cubic Ta in Im-3m, substitutional Y (Ta site) at the 1/2⟨111⟩ dislocation of edge character, b = 1/2⟨111⟩, ξ ∥ ⟨112⟩, (110) glide plane, defect repeated periodically every 8.0 Å along the line by GGA-PBEsol -> Y nearest-neighbour distance in bulk 2.94 Å, Lowdin charge of Y, bulk -0.34 e